Simulation summary

Crystal	Symmetry	Case	experimental value	Functional	Remark	Result
Ta<sub>2</sub>WMoSe<sub>8</sub>	No. 187	uniaxial strain ∥ [11-20]: -0.8%	-	rev-vdW-DF2	-	theoretical bandgap energy 0.00 eV
Ag2TiCl6	R-3	-	-	LDA	doubtful: it includes the strain energy of another functional's geometry	E<sub>form</sub> -1.21 eV per atom
Ga2AlN2Sb	P63mc	at 1.5 GPa	-	r2SCAN+D3(BJ)	-	volume change -2.357 %
cinnabar (HgS)	P3221	+0.75% biaxial strain in the (11-20) plane	unstrained HgS (hexagonal, P3121): band gap = 2.0 eV (300 K)	r2SCAN+D3(BJ)	doubtful: two programs disagree under rev-vdW-DF2	theoretical min. direct gap 1.747 eV